Simulation summary

compound, symmetry, method, computed band gap [eV]
KTa3O8, "Pmmn, orthorhombic", PBE, 3.2
Co2Ag2Al3, Cm, BLYP, 0.0